Calculated properties

AgCO3 (C2/c), at 300 K by r2SCAN meta-GGA => four phonon percent of heat carrying phonons scattering 14, tunnelling percent of conductivity 7
Ba<sub>5</sub>AuZn<sub>4</sub> (P4/mmm, #123), 197Au Mössbauer effect by r2SCAN meta-GGA => quadrupole splitting (Au) -0.73 mm/s, field gradient Vzz (Au) -6.85 ×10²¹ V/m², field gradient's asymmetry (Au) 0.00
La<sub>2</sub>Pd<sub>4</sub>AuP<sub>3</sub> (P-4m2, #115), 197Au Mössbauer effect by r2SCAN meta-GGA => quadrupole splitting (Au) 1.35 mm/s, field gradient Vzz (Au) 12.8 ×10²¹ V/m², field gradient's asymmetry (Au) 0.00
Ca<sub>2</sub>LaIrO<sub>6</sub> (P2<sub>1</sub>/c, #14) by r2SCAN meta-GGA => field gradient Vzz (Ir) 25.9 ×10²¹ V/m², field gradient's asymmetry (Ir) 0.16, quadrupole coupling size (Ir) 511 MHz, highest NQR line (Ir) 257 MHz
Mn2N (Cmcm) by r2SCAN meta-GGA => bulk modulus 117 GPa
FeNi12In3 (P4/mmm) by r2SCAN+SOC => magnetic anisotropy constant -0.088 MJ/m³, magnetic anisotropy energy -0.018 meV per magnetic atom
AgAuF<sub>3</sub> (P2<sub>1</sub>/c, #14) by r2SCAN meta-GGA => field gradient Vzz (Au) -7.45 ×10²¹ V/m², field gradient's asymmetry (Au) 0.66, quadrupole coupling size (Au) 98.5 MHz, highest NQR line (Au) 52.8 MHz
RbPdPuTe<sub>3</sub> (P2<sub>1</sub>/m, #11) by r2SCAN+rVV10 => field gradient's asymmetry (Rb) 0.38